Formula & Space group & Case & Functional & Remark & Result \\
\hline
NbS (niobium monosulfide) & P-6m2, #187 & - & G₀W₀@r2SCAN & - & τe at 2 eV (G₀W₀) 4.7 fs; mean free path for inelastic scattering of 2 eV electrons at the G0W0 level 2.0 nm; mean free path for inelastic scattering of 5 eV electrons at the G0W0 level 0.9 nm; hot-hole lifetime at 2 eV (G0W0) 8.2 fs; hole λ_inel (2 eV, G₀W₀) 2.6 nm \\
MgSnSbAs (001) surface & I2_12_12_1, #24 & - & r²SCAN & may be polar & specific surface energy 0.8 J m⁻² \\
NiPd4O5 & P42/m & temperature: 300 & Boltzmann equation in PET-OMat, on a structure that the potential relaxed and DFT didn't & - & ratio of coherences' conductivity κC to total lattice thermal conductivity at 300 K (Boltzmann equation, machine-learned force field) 0.67 %; Γ_4ph/Γ_total of heat-carrying modes (300 K, BTE, ML potential) 10.2 %; Λ at κ_cum/κL = 0.5 (MLP-based phonon BTE, 300 K) 155.6 nm; κL along a at 300 K (MLIP, BTE) 41.28 W/m-K; κ_lat along the b axis at 300 K from the phonon Boltzmann equation with a machine-learned potential 41.28 W/m-K; lattice thermal conductivity along [001] at 300 K obtained by solving the BTE with MLIP force constants 48.69 W/m-K \\
Mg6(NO3)(OH)7F4 & P2_1, #4 & - & an optimally tuned hybrid & - & theoretical energy gap 7.6 eV \\